Calculated properties

crystal  space group  case  method  remark  result
unsupported (101) nanosheet comprising 8 cationic layers of orthorhombic Pca21-Hf0.5Zr0.5O2  -  P along c, Hf and Zr ordered on alternate planes, 1×2 in-plane supercell, transfer of 1 O²⁻ per 74 Å² from the negative side to the positive side  r2SCAN+rVV10  not checked against measurements  interlayer relaxation between cation layers 7 and 8 relative to the bulk (numbered from the positive polar surface) -8.4 %
zircon-type hafnium silicate  -  lanthanum-on-hafnium substitution neighboring hydrogen in an interstitial position, charge -1, spin 1/2, about C1 symmetry, nucleus: O with 1 Si at 1.61 Å, 1 Hf at 2.11 Å and 1 La at 2.34 Å, 2.0 Å from the atom with the most spin  r2SCAN on HSE06 geometries  this charge is never the stable one  e²qQ/h for ¹⁷O -3.01 MHz; atomic spin population (Voronoi partitioning) 0.070 electrons
rock-salt magnesium oxide  -  boron-on-magnesium substitution neighboring an oxygen-site vacancy, charge +2, spin 1/2, about Cs symmetry, nucleus: O with 6 Mg at 2.06 to 2.17 Å, 3.67 Å from the atom with the most spin, mean of 2 alike  r2SCAN on HSE06 geometries  in a test radical the isotropic part was over 25% off the all-electron value  a_iso(¹⁷O) -17.3 MHz; electron–nuclear dipolar coupling constant T for ¹⁷O (A∥ = A_iso + 2T) -3.16 MHz
IGZO  R3m  brittle cleavage parallel to the (0001) crystallographic plane, R3m with ordered cations, split across a 1.96 Å interplanar gap, one surface ending in O, the other in Ga and O  r2SCAN+rVV10 on r2SCAN geometries  not checked against measurements  maximum traction under rigid separation (estimated at the r2SCAN peak-traction opening) 30.2 GPa
the gas-phase ion-pair formation e⁻ + CoCp(N2) → CoCp⁻ + N2⁺ + e⁻  -  -  CCSD(T)//ωB97X-D3(BJ)  not checked against measurements; some of this molecule's thresholds have a large triples correction; a structure keeps a stray imaginary mode  minimum energy thermochemically required for the reaction at 0 K 15.84 eV
amorphous mixed oxide of indium, gallium and zinc in the atomic proportions 10:1:1  -  In atom (bonded to 5 O; 3.64 Å from the defect) at an O vacancy (charge +2; the missing O was bonded to 2 In and 1 Zn; nearest metals Zn at 1.9 Å, In at 2.2 Å, In at 2.3 Å, In at 3.2 Å and In at 3.5 Å)  LAK on r2SCAN geometries  such values missed their lab check, which had only other elements; a learned potential made the glass  QCC C_Q for In-115 -151 MHz
Si(111), with one Cl on each top Si atom  -  one impact of a neutral 25 eV Ar atom, incident along the normal, on a line that passes 1.72 Å from Cl 2.1 Å above the top and 1.72 Å from Si at the top, slab at 0 K, depths below the host's highest atom, negative above it  r2SCAN molecular dynamics  one trajectory, not a mean  projectile kinetic energy at 1.2 fs 25.02 eV; projectile kinetic energy at 7.1 fs 24.96 eV; projectile kinetic energy at 13 fs 24.38 eV; projectile kinetic energy at 19.1 fs 21.99 eV; projectile kinetic energy at 25.7 fs 17.87 eV; projectile kinetic energy at 32.9 fs 15.55 eV
clean copper (100) surface  -  ordered monolayer of the phosphonic acid C6H6F9O3P (R-PO(OH)2 → RPO3H* + ½ H2, R = 1H,1H,2H,2H-perfluorohexyl), molecular coverage 2.25 nm⁻², 1 per periodic cell  optB88-vdW on rev-vdW-DF2 geometries  this kind of calculation missed its lab check; such changes were mostly too negative; noisy by about 0.05 eV  work function difference (coated minus uncoated) -0.70 eV
hydrolysis of the Si–O bond in the SiO2 cluster model Si(OH)2F-OSi(OH)3 by H2O in aqueous solution  -  in water alone, 1 additional explicit solvent water, associative mechanism  LC-ωPBE-D3(BJ)/SMD//B3LYP-D4  this method missed its lab check; the change with temperature is unreliable  log₁₀(k_TST/s⁻¹) per bond (pure H₂O, 80 °C) 0.0; log₁₀(k_TST/s⁻¹) per bond (pure H₂O, 160 °C) 0.6
diffusion of the interstitial H along the Σ5 (310)[001] symmetric tilt grain boundary in L12 Al3Sc  -  -  RPBE  not checked against measurements  defect segregation energy, E_seg, from the Al3Sc bulk to the boundary (negative for attraction) -0.67 eV
aqueous Ga-As scission with HF as the etching species (Ga(OH)2(H2O)-AsH2 cluster for GaAs)  -  6 added explicit waters, c(etchant) = 1 mol/L, via initial addition of the new group to the metal  PBE0-D3(BJ)/SMD//B3LYP-D4  this method missed its lab check; the change with temperature is unreliable; the metal has fewer neighbors than in many solids, so may react far more easily than its film; the metal may hold too few waters; ωB97M-V's barriers on metals are below measured ones  log₁₀(k_TST/s⁻¹) per bond (80 °C, [etchant] = 1 M) 2.7
amorphous In-Ga-Zn oxide (In:Ga:Zn = 2:1:2)  -  Zn atom (bonded to 5 O; 2.63 Å from the defect) at interstitial H (charge -1; as a hydroxyl; nearest metals In at 2.6 Å, Zn at 2.6 Å, Zn at 2.6 Å, In at 2.7 Å and In at 2.8 Å)  HSE06 on r2SCAN geometries  such values missed their lab check; a learned potential made the glass; it may ionize in a larger cell; metals trap two of the electrons, and in HSE06 such forms are almost never as stable as charge +1  electric quadrupole interaction constant C_Q(⁶⁷Zn) 14.1 MHz
(0001) face of beta-Si3N4 carrying 6.0 NH2 sites and 6.0 NH sites per nm²  -  band of the symmetric Ru-C stretch of CH bonded to two C and Ru (mixed with the skeletal bend at Ru bonded to five C and N; one mode per cell) at the reacting site after the step N-H* + Ru(EtCp)(dmpd) → N-Ru(EtCp)* + Hdmpd (dmpd = 2,4-dimethylpentadienyl), 1.5 nm² surface cell  r2SCAN+rVV10  not checked against measurements; the product may have lower forms; less sure, as it couples to atoms that were held  per-cell infrared absorption intensity for light polarized normal to the surface 0.8 km/mol
N2O* → NO* + N* step on the (0001) facet of Ru precovered with 1.3 DMPD per nm²  -  1.59 nm² cell, dmpd: 2,4-dimethylpentadienyl  RPBE//rev-vdW-DF2  the clean surface's value is doubtful; the clean surface's cell may differ in width  change in apparent activation energy relative to the clean surface, both measured from the gas phase -0.12 eV
WC  P-6m2  N migration by the interstitial mechanism, at rest N takes a site of C and pushes that atom out, in the slowest direction, nearly isotropic  r2SCAN+rVV10 + harmonic transition-state theory on rescaled r2SCAN geometries and vibrations  not checked against measurements; a lower path may have been missed; most of the impurity would be trapped at vacancies, so a measured diffusivity would be lower  log10 of the diffusion coefficient in m²/s at 100 °C -38.9; log10 of the diffusion coefficient in m²/s at 400 °C -24.1; log10 of the diffusion coefficient in m²/s at 800 °C -17.2; activation energy for diffusion from the Arrhenius slope at 400 °C 2.47 eV; log10 of the diffusion pre-exponential factor D0 (m²/s) at 400 °C -5.6
crystalline InAlP2 (P-4m2) with 6.8×10²⁰ cm⁻³ of Sn impurities at 6.25% Al-site occupancy  -  ordered alloy, periodically repeated neutral dopants, lattice constants fixed at the undoped r2SCAN values, no SOC  TASK on r2SCAN geometries  not checked against measurements  calculated mean energy of the minority-spin Sn s level in the gap (above the valence band edge) 2.50 eV; calculated bottom of the minority-spin Sn s level in the gap (above the valence band edge) 2.39 eV; calculated top of the minority-spin Sn s level in the gap (above the valence band edge) 2.58 eV; filling of the minority-spin Sn s level in the gap 0.0 %; share on Sn of the minority-spin Sn s level in the gap 29 %